Ta2WMo2 (Cm) by PBE -> mean atomic volume 16.7 Å^3/atom
alpha-silicon nitride (P31c), point defect S_N (site 2 of 4), 1-in-16 replacement by mBJ -> cell spin magnetic moment 1 μB, largest local spin magnetic moment μ_spin 0.043 μB
AuBr (P42/ncm), sheet, 4 layers by PBEsol+D3(BJ) -> ionization energy 5.28 eV
KHgAs (P6_3/mmc) by HSE06 -> computed highest occupied to lowest unoccupied eigenvalue gap 0.057 eV
MgInAlO4 (R3m) by PBEsol -> lowest Γ-point phonon frequency excluding acoustic modes (imaginary reported as negative) 117.4 cm^-1, average high-frequency dielectric constant 3.642, n_avg (long-wavelength limit, mean over directions) 1.908, signed birefringence (nε − nω) -0.092
HfZr2CN2 (P3m1), point defect P_C, doped with 11.1% phosphorus by PBEsol -> cell length a 3.253 Å, c 7.959 Å, average distance from the dopant site to its 6 nearest neighbors 2.445 Å, volumetric strain based on volume per atom 1.570 %
Ti4InAlC2 (P-6m2), neutral point defect V_In, 32-atom cell, chemical potentials of the pure elements by LDA -> defect formation enthalpy ΔHf 2.54 eV
W2MoSi6 (C222), (001) surface, t_film = 6.6 Å by LDA -> WF 4.56 eV